Calculated properties

compound	system	theory	remark	E_seg at the most stable segregation site, relative to a substitutional site in bulk RuAl (negative if bound) [eV]
Si on a Ru site at the Σ7 (321)[-111] symmetric tilt grain boundary of CsCl-structured RuAl	1.00 nm² per solute atom	RPBE	not checked against measurements	-0.98